When the 119Sn Mössbauer spectrum of La3Al4Sn2 (space group C2/m) is calculated with r2SCAN, the tin isomer shift referenced to SnO₂ or CaSnO₃ is 1.68 mm/s, the ΔE_Q(Sn) is 0.53 mm/s, the EFG V_zz (Sn) is -6.43 ×10²¹ V/m² and the Sn quadrupolar asymmetry parameter η_Q is 0.04.

When Y₆BSe₃S₂ (space group C2/m) is calculated with r2SCAN, the reflectance trough wavelength is 500 nm and the reflectance at the dip is 19 %.

When YZr₂Rh₂ (space group I4/mmm) is calculated with r2SCAN, the interband contribution to ε_2 at 3 eV is 15 and the interband contribution to ε_2 at 5 eV is 12.

We ran r2SCAN on NaAc(CN₂)₂ (space group I422) and found that its EFG V_zz (C) is -4.28 ×10²¹ V/m², its C quadrupolar asymmetry parameter η_Q is 0.01, its EFG V_zz (N) is 0.87 ×10²¹ V/m², its N quadrupolar asymmetry parameter η_Q is 0.64, its unsigned quadrupole coupling constant (QCC) of N is 0.428 MHz and its highest-frequency N NQR line is 0.389 MHz.

We ran r2SCAN on Ca₈Pd₃Au₂ (space group Cmmm) and found that its interband contribution to ε_2 at 0.5 eV is 50, its interband contribution to ε_2 at 0.75 eV is 45, its interband contribution to ε_2 at 1 eV is 36, its interband contribution to ε_2 at 1.25 eV is 30, its interband contribution to ε_2 at 1.5 eV is 23 and its interband contribution to ε_2 at 2 eV is 9.7.

We ran r2SCAN on Y2Pd3Sn5 (space group Cmc21) and found that its n(Y 4d) per atom summed over filled states is 2.1, its occupied Y 4d band center relative to the Fermi level is -2.88 eV, its n(Pd 4d) per atom summed over filled states is 9.3, its occupied Pd 4d band center relative to the Fermi level is -4.03 eV, its n(Sn 5s) per atom summed over filled states is 1.4 and its occupied Sn 5s band center relative to the Fermi level is -7.92 eV.

When TlCuZrTeS2 (space group Cmcm) is calculated with r2SCAN+rVV10, the EFG V_zz (Zr) is 5.12 ×10²¹ V/m², the Zr quadrupolar asymmetry parameter η_Q is 0.29, the unsigned quadrupole coupling constant (QCC) of Zr is 21.8 MHz, the highest-frequency Zr NQR line is 6.43 MHz, the EFG V_zz (Te) is 6.70 ×10²¹ V/m² and the Te quadrupolar asymmetry parameter η_Q is 0.99.

When Hf2TiNi3 (space group Pmmn) is calculated with r2SCAN, the average imaginary part of the interband relative permittivity (800–2500 nm) is 40.

When Sr₂Mg₃Cu₂ (space group C2/m) is calculated with r2SCAN, the free-carrier plasma energy without interband screening is 4.50 eV, the minimum principal-axis bare plasma energy ħω_p,min is 3.83 eV, the lowest plasmon energy ħω_pl is 9.99 eV, the LSPR quality factor −ε′/ε″ (λ = 633 nm) is 1.1, the fraction of incident sunlight absorbed by an opaque specimen is 27 % and the visible light transmittance of a 10 nm film is 38 %.

When Mg3RhCu2In3 (space group P-62m) is calculated with r2SCAN, the cell volume per atom is 17.9 Å³/atom.

When Sc₄GaAlN₂ (space group P-6m2) is calculated with r2SCAN, the unsigned quadrupole coupling constant (QCC) of Al is 19.5 MHz, the highest-frequency Al NQR line is 5.85 MHz, the EFG V_zz (N) is 0.37 ×10²¹ V/m², the N quadrupolar asymmetry parameter η_Q is 0.00, the unsigned quadrupole coupling constant (QCC) of N is 0.181 MHz and the highest-frequency N NQR line is 0.136 MHz.

We ran r2SCAN on Y₉Mg₄Ru (space group P6₃/mmc) and found that its n(Y 4d) per atom summed over filled states is 2.1, its occupied Y 4d band center relative to the Fermi level is -1.12 eV, its n(Ru 4d) per atom summed over filled states is 7.6 and its occupied Ru 4d band center relative to the Fermi level is -2.19 eV.

We ran r2SCAN on Nd₅Ge₃C (space group P6₃/mcm) and found that its formation energy per atom is -0.73 eV atom⁻¹.

When LaCo6Sn4 (space group P-6m2) is calculated with r2SCAN, the free-carrier plasma frequency is 3.35 eV, the rms band velocity at the Fermi level is 4.69 ×10⁵ m/s, the electrical resistivity times electron MFP is 25.6 ×10⁻¹⁶ Ω m², the minimum plasma energy ħω_p is 3.01 eV, the maximum plasma frequency is 3.94 eV and the resistivity × MFP along the best axis is 19.6 ×10⁻¹⁶ Ω m².

When Sc2IrAu (space group P4/mmm) is calculated with r2SCAN, the cell volume per atom is 17.9 Å³/atom.

We ran r2SCAN+rVV10 on Sc₄SnTe₄ (space group C2/m) and found that its average imaginary part of the interband relative permittivity (800–2500 nm) is 9.0.